DFT results

Ir2Ag3 in R-3m, #166
functional: r2SCAN
calculated bandgap: 0.0 eV